Calculated properties

crystal, system, functional, remark, ¹⁷O NQCC [MHz], Voronoi atomic spin population ρ [electrons]
monoclinic hafnium oxide, "point defect Bi_Hf, charge 0, spin 1/2, about C1 symmetry, nucleus: O with 2 Hf at 2.03 to 2.11 Å and 1 Bi at 2.13 Å, 2.13 Å from the atom with the most spin", r2SCAN on HSE06 geometries, this charge is never the stable one, -3.79, 0.104